Computed values

Crystal & Symmetry & System & Method & Remark & Result & experiment \\
\hline
[RuF4(H2O)2]⁻ = [RuF4(OH)(H2O)]²⁻ + H⁺ (aqueous) & - & - & r²SCAN-D4/SMD//B3LYP-D4 with no outer waters and a literature proton hydration energy & the same calculation in ωB97M-V/SMD missed its lab check; the method's mean absolute error on like measurements is 4.0 log units & pKa (25 °C) 11.3 & - \\
MoO2Cl2_ads + BH2_ads → MoO2Cl_ads + BH2Cl_ads over Mo(110) & - & - & optB88-vdW//rev-vdW-DF2 & this method puts whole depositions too far uphill & ΔrE for separately adsorbed species 0.51 eV & - \\
amorphous indium gallium zinc oxide with an atomic ratio of In:Ga:Zn = 5:1:6 & - & O atom (bonded to 1 In and 2 Zn; 3.20 Å from the defect) at interstitial H (charge -1; as a hydroxyl; nearest metals Zn at 2.4 Å, Ga at 2.5 Å, Zn at 2.6 Å, In at 2.8 Å and In at 3.0 Å) & LAK on r²SCAN geometries & such values missed their lab check; a learned potential made the glass; it may ionize in a larger cell; metals trap two of the electrons, and in HSE06 such forms are almost never as stable as charge +1 & C_Q(¹⁷O) 4.00 MHz & - \\
elemental silicon-I & - & Sn-C pair (Sn_Si–C_i), charge +1, spin 1/2, about Cs symmetry, nucleus: Si with 4 Si at 2.33 to 2.36 Å, 3.39 Å from the atom with the most spin, mean of 2 alike & PBEsol on HSE06 geometries & sensitive to the k-mesh & spin-up minus spin-down electron count in the atom's Voronoi cell 0.025 electrons & - \\
(3 NH2 + 1 NH3) per 4 top Al atoms on AlN(0001) & - & reaction BuPO3H2 → PC4H10O3* + H* (BuPO3H2 = butylphosphonic acid), 1.00 nm² supercell, gas pressure 10 Pa & transition-state theory on r²SCAN+rVV10 & this method missed its lab check on sticking probabilities; no saddle was found; the polar slab has an unscreened field & log₁₀ of the forward reaction rate per surface site (s⁻¹) at 250 °C, back reaction ignored 4.3 & - \\
B2 rhodium aluminide & - & - & RPBE & - & unit-cell parameter a 3.0201 Å & a = 2.981 Å (B2) \\
the gas-phase dissociative electron attachment e⁻ + CH3Br → CH3⁻ + Br & - & - & B2GP-PLYP-D3(BJ)//ωB97X-D3(BJ) & not checked against measurements & thermochemical threshold Eth(0 K) 2.89 eV & - \\
uncovered (111) face of CoSi2 with a terminal silicon–cobalt–silicon trilayer & - & N atom (bonded to 2 C, and to Si of the surface) of intact adsorbed pyridine, adsorbed at a surface density of 0.91 × 10¹⁴ per cm² & r²SCAN on r²SCAN+rVV10 geometries & - & Bader atomic charge q(N) in the electronic ground state -1.52 e; atoms-in-molecules (AIM) charge on N with the core vacancy present and its charge counted -1.36 e; extra electrons in the adsorbate's Bader volumes with the core hole relative to the ground state (overestimate of charge transfer) 0.87 & - \\
gallium monoarsenide (GaAs) & F-43m & ordered alloy with Sb substituting for 1 of 4 As atoms, cell formula Ga4As3Sb, SG P-43m, charge 0, shear plane (111), shear direction [11-2], other σij = 0 & RPBE & - & true stress in shear at 21% strain 4.11 GPa; true stress in shear at 24.5% strain 4.40 GPa; true stress in shear at 28% strain 4.55 GPa; true stress in shear at 31.5% strain 4.49 GPa; true stress in shear at 35% strain 4.36 GPa & - \\
amorphous In-Zn oxide (In:Zn = 1:2) & - & Zn atom (bonded to 4 O; 3.32 Å from the defect) at an O vacancy holding one H (charge -1; as H on metal; the missing O was bonded to 1 In and 2 Zn; nearest metals Zn at 1.8 Å, Zn at 2.0 Å, In at 2.2 Å, In at 3.2 Å and Zn at 3.3 Å) & HSE06 on r²SCAN geometries & such values missed their lab check; a learned potential made the glass; it may ionize in a larger cell; metals trap two of the electrons, and in HSE06 such forms are almost never as stable as charge +1 & ⁶⁷Zn NMR quadrupolar coupling parameter C_Q 26.2 MHz & - \\
gas-phase dissociation InCpMe2⁺ → InMe2⁺ + Cp & - & - & ωB97M-V//ωB97X-D3(BJ) & not checked against measurements & ΔE_diss(0 K) 0.97 eV & - \\
gas-phase reaction GeI4 + H2S → GeI3(SH) + HI & - & - & PBE0-D3(BJ) & not checked against measurements & ΔH(298 K) of reaction 31.6 kJ/mol; entropy change of the reaction at 298 K and 1 bar 20 J/(mol K) & - \\